Computed values

Task: estimate the DFT-PBE result for Er2SmFe2In4 in P-1.
Answer: heat of formation -0.18 eV/atom